First-principles data

According to r2SCAN meta-GGA, Bi1 C2 Zr3 in P6_3/mmc has a bulk elastic modulus of 147 GPa.

At the HSE06 hybrid DFT level, C11H9ClN2 in P-1 shows a calculated Eg^dir of 3.75 eV and a calculated SOC-corrected band gap of 3.67 eV.

At the r2SCAN shifted to the HSE06 gap level, Cd2(AsO4)F in C2/c shows a refractive index in the long-wavelength limit of 1.76, a high-frequency relative permittivity of 3.08, a 589 nm refractive index of 1.78, a Δn(λ → ∞) of 0.020, a birefringence value (Δn) at λ = 589 nm of 0.022 and an Abbe value of 39.

According to r2SCAN meta-GGA, the neodymium selenide NdSe2 in P4/nmm has a Se–Se nearest-neighbor distance of 2.94 angstrom and a minimum neodymium–selenium bond distance d_min of 3.05 angstrom.